Calculated properties

Within HSE06 with spin–orbit coupling, electrons in the conduction band of Ca5Ga6O14 (space group Cmc21, #36) is found to have a highest power factor over relaxation time (300 K) of 2.6 ×10¹⁰ W/(m K² s), a highest power factor over relaxation time (600 K) of 7.2 ×10¹⁰ W/(m K² s) and a highest power factor over relaxation time (900 K) of 13 ×10¹⁰ W/(m K² s).